Calculated properties

At the PBEsol ΔSCF on r2SCAN+rVV10 geometries level, a C atom (in C4H13N2Si; bonded to 3 H and C; one of 3 alike) of the adsorbed product of the step N-SiH2(NHtBu)* + NH2 → N-SiH(NH2)(NHtBu)* + H (earlier: SiH2(NHtBu)2 binds at N-H and loses NHtBu as tBuNH2) on (0001) face of beta-Si₃N₄ bearing 6.0 NH₂ and 6.0 NH species per square nanometre (coverage 0.67 per nm²) (remark: not checked against measurements; the product may have lower forms) shows a core-level C 1s binding-energy shift (relative to C bonded to 3 H and C in gaseous SiH2(NHtBu)2) of -1.08 eV.

At the HSE06 on r2SCAN geometries level, an O atom (bonded to 2 In and 1 Ga; 3.72 Å from the defect) at interstitial H (charge -1; as H on metal; nearest metals Ga at 1.5 Å, Ga at 2.4 Å, Ga at 2.8 Å, Ga at 3.1 Å and Ga at 3.3 Å) in amorphous mixed oxide of indium, gallium and zinc in the atomic proportions 2:3:1 (remark: such values missed their lab check; a learned potential made the glass; usually not the lowest form at this charge; includes a lasting rearrangement of the glass) shows a ¹⁷O quadrupolar coupling constant C_Q of 6.32 MHz.

According to RPBE, Al₃Nb (space group I4/mmm) (D022 structure, under a constant hydrostatic pressure of 4 GPa, in tension along [100], other stresses relaxed, stress and strain counted from the hydrostatic state) (remark: not checked against measurements; in r2SCAN an instability sets in before the peak) has an ideal strength in tension (first peak of the true stress vs. strain curve) of 22.4 GPa and an ε_eng at peak tensile stress of 14.4 %.

According to LAK on r2SCAN geometries, an O atom (bonded to 3 In and 1 Ga; 2.51 Å from the defect) at an O vacancy with one H 2.3 Å away (charge -1; as H on metal; the missing O was bonded to 1 In, 2 Ga and 1 Zn; the metals nearest to the vacant site are Ga at 1.6 Å, In at 1.7 Å, Ga at 2.5 Å, Zn at 2.6 Å and In at 3.7 Å) in amorphous mixed oxide of indium, gallium and zinc in the atomic proportions 1:2:1 (remark: such values missed their lab check; a learned potential made the glass; metals trap two of the electrons, and in HSE06 such forms are almost never as stable as charge +1) has a ¹⁷O quadrupolar coupling constant C_Q of 3.05 MHz.

At the RPBE + transition-state theory with a kT/h prefactor level, a Si dangling bond (backed by two Si and one O) near the interface of SiO2 on Si(001) (1.2 Å into the Si from interface 1, total charge 0, reaction: Si-H + HCl → Si-Cl + H2) (remark: one path at one site in one model; not checked against measurements) shows a zero-point-corrected log10 of the reverse reaction rate in s⁻¹ at 125 °C of -17.1 and a zero-point-corrected log10 of the reverse reaction rate in s⁻¹ at 400 °C of -4.6.

At the DFT-r2SCAN level, an O atom (bonded to 2 In and 1 Ga; 2.83 Å from the defect) at an O vacancy holding two H (charge 0; as two H on metals; the missing O was bonded to 2 In and 2 Ga; nearest metals Ga at 2.2 Å, Ga at 2.2 Å, In at 2.3 Å, In at 2.8 Å and In at 3.4 Å) in amorphous In-Ga oxide (In:Ga = 1:1) (remark: not checked against measurements; a learned potential made the glass; with the core hole its sign may differ) shows an initial-state O 1s core-level shift (CLS) from the mean O binding energy in the defect-free film of -0.32 eV and an initial-state O 1s core-level binding energy shift relative to the same atom in the defect-free structure of -0.12 eV.

According to DFT-HSE06, Ni on Ti's site in tetragonal PbTiO3 (space group P4mm) (remark: less sure for a partly filled d or f shell; a charge may not be stable; a lower state may be missing; the host's gap is unsure; this method missed its lab check) has a (3−/2−) charge transition level above the VBM of 2.92 eV and a (3−/2−) charge transition level below the CBM of 0.19 eV.

According to ωB97M-V//ωB97X-D3(BJ), gaseous PMe2(SiMe3) (name: dimethyl(trimethylsilyl)phosphine) has an E(cation//cation) − E(cation//neutral) of -0.72 eV.

According to ωB97X-D3(BJ), the entrance-channel complex of the gas-phase AlH(CH₃)₂ + CH₃CH₂OH → AlH(CH₃CH₂O)(CH₃) + CH₄ protolysis (singlet) has an aluminum–carbon distance for the bond that the reaction cleaves of 1.98 Å, a Mayer bond order of the reaction's scissile Al–C bond of 1.02, a hydrogen–oxygen distance for the bond that the reaction cleaves of 0.97 Å, a Mayer bond order of the reaction's scissile H–O bond of 0.93, an Al-O internuclear distance for the bond formed in going from reactants to products of 2.01 Å and a Mayer bond order of the new Al–O bond made by the reaction of 0.42.

According to r2SCAN+rVV10, the etch step (*Ge)2(*GeH)Ge(OH) + HF(g) + HF(g) → (*Ge)(*GeH)GeF(OH) + *GeH + HF(g) (HF breaking the Ge-Ge back bond, with a second HF as the proton's relay) on Ge(100)-(2×1), with one OH and one H on each dimer, and every OH on the same side of the row (at the Ge that starts bonded to O at 1.80, Ge at 2.44, Ge at 2.45 and Ge at 2.52 Å, whose 2.44 Å bond breaks, 1.28 nm² cell) (remark: its k-points omit Γ, so the gap may be too wide) has a calculated electronic band gap of the thin slab prior to the step, with surface states included of 1.40 eV and a calculated post-step slab gap (thin slab, incl. surface states, free of gaseous products) of 1.42 eV.

At the DFT-r2SCAN level, an In atom (bonded to 5 O; 2.60 Å from the defect) at an O vacancy holding two H (charge 0; as two H on metals; the missing O was bonded to 1 In, 1 Ga and 2 Zn; nearest metals Ga at 1.6 Å, Zn at 1.9 Å, In at 2.5 Å, Zn at 2.7 Å and Zn at 3.4 Å) in amorphous mixed oxide of indium, gallium and zinc in the atomic proportions 4:2:3 (remark: not checked against measurements; a learned potential made the glass; with the core hole its sign may differ) shows an initial-state In 1s core-level shift (CLS) from the mean In binding energy in the defect-free film of -0.19 eV and an initial-state In 1s core-level binding energy shift relative to the same atom in the defect-free structure of 0.02 eV.

At the rev-vdW-DF2 on r2SCAN+rVV10 geometries level, one Ar atom in vitreous WO₃ (remark: not checked against measurements; a learned potential made the glass; its cells are open ones, with large voids; in some cells one of the path's saddles is unconfirmed, so the barrier may be too low, or counted from a lower form of the glass, or a lower path may be missing, or the top is approximate, as no saddle converged) shows a median migration energy Em of 3 model cells (deepest site to the peak of the lowest-barrier path across the glass) of 0.15 eV.

According to LAK on r2SCAN geometries, an In atom (bonded to 6 O; 3.36 Å from the defect) at an O vacancy holding one H (charge -1; as H on metal; the missing O was bonded to 2 In and 1 Ga; nearest metals In at 2.0 Å, In at 2.1 Å, Ga at 2.1 Å, Zn at 2.7 Å and Zn at 3.2 Å) in amorphous mixed oxide of indium, gallium and zinc in the atomic proportions 2:1:1 (remark: such values missed their lab check, which had only other elements; a learned potential made the glass; it may ionize in a larger cell; metals trap two of the electrons, and in HSE06 such forms are almost never as stable as charge +1) has a ¹¹⁵In nuclear quadrupole coupling constant (C_Q) of -258 MHz.

At the collision-limit rate theory on ωB97M-V//ωB97X-D3(BJ) level, the protonolysis channel of the gas-phase ZrF₄ + (CH₃)₃CNH₂ reaction leading to Zr((CH₃)₃CNH)F₃ + HF (remark: this method missed its lab check on rates; no saddle was found, and the real rate may be far lower) shows an upper-bound log₁₀[k∞(100 °C)/(cm³ molec⁻¹ s⁻¹)] of -23.8, an upper-bound log₁₀[k∞(200 °C)/(cm³ molec⁻¹ s⁻¹)] of -21.0, an upper-bound log₁₀[k∞(300 °C)/(cm³ molec⁻¹ s⁻¹)] of -19.1 and an upper-bound log₁₀[k∞(400 °C)/(cm³ molec⁻¹ s⁻¹)] of -17.8.

According to RPBE//rev-vdW-DF2, the reaction Al(EtCp)Cl2* → Al(EtCp)Cl* + Cl* on Al/Ru-terminated RuAl(110) (remark: an adsorbate's ring lies on the surface, and has nearly left its metal) has an Ea from the adsorbed reactant of 0.46 eV.

According to rev-vdW-DF2, B-precovered Ir(111) (23.3 B per nm²) with adsorbed IrF (1.03 nm² cell) (remark: the surface itself rearranges; the search may have missed a lower arrangement of the layer) has a minimum adsorbate–surface Ir–B distance of 2.01 Å and an Ir–F bond length in the adsorbate of 1.92 Å.